With r2SCAN+rVV10, we obtain for a Cl atom (in Cl3Ti; bonded to Ti) of the adsorbed product of the step TiCl4 → TiCl3* + Cl* on bare (111)-oriented platinum surface (areal coverage of 0.94 per square nanometer) (remark: the program warned about the relaxation's electronic state; the product may have lower forms) a d(Cl–Ti) of 2.19 Å and a height h above the top non-H atom of the adsorbate-free slab of 3.6 Å.